DFT results

When the reaction [C2H3O2]* + Hf(MeCp)2Me(OMe) → Me* + [C2H3O2]Hf(MeCp)2(OMe) (Hf(MeCp)2Me(OMe) = methoxo(methyl)bis(methylcyclopentadienyl)hafnium) at a full inhibitor layer of acetic acid (bound by AcOH + OH* → C2H3O2* + H2O; 3.4 per nm²) on non-crystalline SiO2 with 4.1 surface OH groups per square nanometer (1.45 nm² cell, gas at 10 Pa) is calculated with transition-state theory on r2SCAN+rVV10 (remark: not checked against measurements; an unconfirmed saddle; one patch of a glass that a learned potential made; the slab has a lower form; with estimated vibrations), the base-10 logarithm of the Arrhenius A factor for reaction from the adsorbed precursor state in s⁻¹ at 250 °C is 11.7 and the decadic logarithm of the rate coefficient in s⁻¹ for reaction out of the adsorbed state at 250 °C is -6.0.
When the reaction Ta(NMe2)5 → Ta(NMe2)4* + NMe2* (Ta(NMe2)5 = pentakis(dimethylamido)tantalum) at a full inhibitor layer of aniline (bound by aniline → C6H6N* + ½ H2; 1.9 per nm²) on clean ruthenium (0001) surface (1.57 nm² cell, gas at 10 Pa) is calculated with transition-state theory on r2SCAN+rVV10 (remark: not checked against measurements; with estimated vibrations), the base-10 logarithm of the Arrhenius A factor for reaction from the adsorbed precursor state in s⁻¹ at 250 °C is 9.0 and the decadic logarithm of the rate coefficient in s⁻¹ for reaction out of the adsorbed state at 250 °C is -8.3.